Computed values

Crystal & System & Theory & Remark & Result \\
\hline
clean In0.5Ga0.5As(110) surface & surface Ga atom (bonded to 3 As, and to F of the adsorbate; 0.4 Å below the adsorbate-free surface's top heavy atom) beside reacted XeF2 (split into Xe (with no bond to the surface), F (on Ga) and F (on As)), coverage 0.69 per nm² & r2SCAN+rVV10 & the alloy is an ordered stand-in; other products may be lower & shortest bond length Ga-As 2.43 Å; longest bond length Ga-As 2.58 Å; bond length Ga-F (to the adsorbate) 1.78 Å \\
clean GaAs(110) surface & surface Ga atom (bonded to 3 As, and to O of the adsorbate; 0.4 Å below the adsorbate-free surface's top heavy atom; one of 2 alike) beside intact adsorbed O3, coverage 0.74 per nm² & r2SCAN+rVV10 & at best metastable, as a reacted form is lower; a bond of the surface opens & shortest bond length Ga-As 2.45 Å; longest bond length Ga-As 2.55 Å; bond length Ga-O (to the adsorbate) 2.08 Å \\